Calculated properties

| compound | symmetry | theory | result |
|---|---|---|---|
| Tl3BS3 | P21/m | DD-RSH-CAM with spin-orbit coupling | offset of the lowest direct gap above the band gap calculated with DD-RSH-CAM 0.25 eV |
| tetragonal barium bismuth oxide (Ba₄Bi₂O) | I4/mmm, #139 | r2SCAN+rVV10 | bulk modulus B0 37 GPa |